1. bilayer perovskite Sr₃Rh₂O₇: r2SCAN theoretical band gap Eg 0.0 eV
2. ErCrO₄(OH) (P2₁/c): r2SCAN energy separation ΔE to the next valence band 0.00 eV
3. nickel copper germanide (Ni₅CuGe₃) (P6₃/mcm): r2SCAN Im ε_inter at ħω = 0.5 eV 72, Im ε_inter at ħω = 0.75 eV 30, Im ε_inter at ħω = 1 eV 20, Im ε_inter at ħω = 1.25 eV 20, Im ε_inter at ħω = 1.5 eV 17, Im ε_inter at ħω = 2 eV 13
4. ZnTi6N4 (Cmcm): r2SCAN n(Zn 3d) per atom summed over filled states 9.9, occupied Zn 3d band center relative to the Fermi level -7.58 eV, n(Ti 3d) per atom summed over filled states 2.7, occupied Ti 3d band center relative to the Fermi level -2.90 eV, n(N 2p) per atom summed over filled states 4.2, occupied N 2p band center relative to the Fermi level -5.48 eV
5. Pb₂MnV₂O₈(OH) (P2₁/m): r2SCAN+U elastic constant C44 30.9 GPa, elastic constant C55 28.2 GPa, elastic constant C66 35.3 GPa, elastic constant C15 -16.7 GPa, elastic constant C25 -4.9 GPa, elastic constant C35 -0.5 GPa
6. potassium chromium telluride (KCr₃Te₃) (P6₃/m): r2SCAN n(Te 5p) per atom summed over filled states 4.7, DOS-weighted average of E − E_VBM over occupied Te 5p states -2.66 eV
7. potassium nickel bromide (K₆NiBr₈) (Fm3̄m): r2SCAN+U+rVV10 saturation magnetisation μ_0M_s 0.044 T
8. LaNi₄Au intermetallic (F4̄3m): r2SCAN bare intraband plasma frequency ħω_p 2.98 eV, first (lowest) plasmon energy 11.79 eV, −ε1/ε2 at 633 nm 0.26, solar absorptivity of the opaque material 40 %, daylight transmittance of a 10 nm film 21 %, mean imaginary part of the interband dielectric function from 800 to 2500 nm 40